DFT results

When a freestanding sheet of ZrSn3S8 (both in-plane lattice constants changed by +2.4%) is calculated with hybrid DFT (HSE06), the theoretical minimum vertical band gap is 1.955 eV.

When Ag3Hg [Pm-3m] is calculated with revPBE, the theoretical E_gap is 0.00 eV.

When rhombohedral MgCdSTe [R3m] (+1% equibiaxial strain in (11-20), other strain components zero) is calculated with DFT-PBE, the mean NN distance is 2.642 Å, the shortest Te–X distance (X in the first shell) is 2.800 Å and the longest center-to-vertex distance in the Te coordination polyhedron is 2.849 Å.

When a freestanding sheet of Bi2Te2Se is calculated with DFT-PBE, the electron effective mass m* is 0.09 m_e.

When HfWTi2C4 [C2/m] is calculated with DFT (r2SCAN), the D(E) averaged from about 0.2 eV below to about 0.2 eV above EF is 0.284 states/eV per atom.

When Mn3Co2Ni7 [P2/m] (+0.8% biaxial strain in the (001) plane) is calculated with MEAM (force field), the volume is 11.4 Å³ per atom.

When orthorhombic NbSn2 [Fddd] is calculated with DFT (LDA), the D(E) averaged from about 0.4 eV below to about 0.4 eV above EF is 0.528 states/eV per atom.

When orthorhombic SnPtS4 [Imma] is calculated with HSE06@PBE, the theoretical minimum vertical band gap is 1.814 eV.

When triclinic CuIn2Se3Br [P1] is calculated with DFT-PBEsol, the electron effective mass m* is 0.15 m_e.

We ran PBE+D3(BJ) on HfZr3Se8 [P-3m1] (-0.8% biaxial strain in the (0001) plane) and found that its εzz (z normal to the (0001) plane) is 0.304 %.

When trigonal Zn2SbI [P3m1] (lattice fixed to that of Zn2AsI) is calculated with PBE+D3(BJ), the min. optical phonon freq. at Γ (imag. as negative) is 17.99 cm-1.

When rhombohedral Li2TaAsO6 [R-3] is calculated with DFT-PBE, the a-axis lattice constant is 5.055 Å, the lattice parameter c is 13.37 Å, the ρ is 6.157 g cm⁻³ and the mean NN distance is 1.894 Å.

We ran DFT-PBE on tetragonal Ti2Cr2Ni4Si7 [I4/mmm] and found that its volume is 12.4 Å³ per atom.

We ran DFT-PBE on Ru3NiGe6 [P-4c2] and found that its net magnetization is 0.00 μ_B/atom.

We ran optB88-vdW on monoclinic Ta2Nb2AsP3 [Cm] (biaxial ε∥ = +1.2%, (010) plane) and found that its strain energy is 4.515 meV per atom and its direction-averaged in-plane stress σip (positive for tension) is 3.586 GPa.

When orthorhombic Cs2FeS2 [Ibam] is calculated with PET-OMat-S (machine-learned potential), the formation enthalpy is -0.84 eV atom⁻¹.

We ran PET-OMat-S (machine-learned potential) on tetragonal IrCo2NiGe4 [P4/mmm] and found that its formation enthalpy is -0.02 eV atom⁻¹.

We ran vdW-DF on a sheet of SnBiSbTe4 and found that its IP is 5.15 eV.

We ran WC on Nb3Mo2CN4 [Amm2] (+1.5% biaxial strain in the (001) plane, other dimensions held) and found that its D(E) averaged from about 0.2 eV below to about 0.2 eV above EF is 0.218 states/eV per atom, its strain energy is 12.81 meV per atom and its direction-averaged in-plane stress σip (positive for tension) is 12.48 GPa.

When trigonal Sn7Si5 [P3m1] (biaxial ε∥ = -1%, (0001) plane) is calculated with DFT-PBE, the εzz (z normal to the (0001) plane) is 0.604 %.

We ran GLLB-SC on orthorhombic GeSi3O8 [Cmmm] (+3% equibiaxial strain in (001), other strain components zero) and found that its electron effective mass m* is 0.43 m_e.

When Rb2MoCl6 [Fm-3m] is calculated with DFT-PBE, the min. optical phonon freq. at Γ (imag. as negative) is 27.25 cm-1.

We ran r2SCAN+rVV10 on a sheet of VSe2 and found that its net magnetization is 0.36 μ_B/atom.

We ran PET-MAD-S 1.6 (machine-learned potential) on Hf3Ti4N7 [R-3m] and found that its formation enthalpy is -1.93 eV atom⁻¹.

When orthorhombic CdZnSSe [Pmm2] (biaxial ε∥ = +1.5%, (100) plane) is calculated with DFT-PBEsol, the strain energy is 3.267 meV per atom and the direction-averaged in-plane stress σip (positive for tension) is 1.629 GPa.

When Gd2AgGe3 [Fmmm] is calculated with PBE+U, the a-axis lattice constant is 8.167 Å, the unit-cell edge length b is 8.658 Å and the lattice parameter c is 14.90 Å.

We ran DFT-PBE on tetragonal K2HgSiSe4 [I-4] (remark: doubtful) and found that its reciprocal of the direction-averaged inverse hole effective mass is 2.147 m_e.

We ran DFT (r2SCAN) on monoclinic HfZrSn2S8 [C2/m] and found that its theoretical minimum vertical band gap is 0.748 eV.

When trigonal Mn2TeSe [P3m1] (in the ferromagnetic phase) is calculated with DFT-PBEsol, the a-axis lattice constant is 4.256 Å, the lattice parameter c is 13.92 Å, the ρ is 4.814 g cm⁻³ and the mean NN distance is 2.579 Å.

We ran GLLB-SC on monoclinic MgZnO2 [Cm] and found that its electron effective mass m* is 0.35 m_e.

In experiments on unstrained BN (hexagonal, P63/mmc), the band gap is 5.96 eV. When w-BN [P63mc] (+2% uniaxial strain along [1-100], other dimensions held) is calculated with HSE06@PBE, the theoretical E_gap is 6.56 eV.

When RbLiTa2O6 [Amm2] (-2% biaxial strain in the (001) plane) is calculated with HSE06@PBE, the theoretical E_gap is 4.36 eV.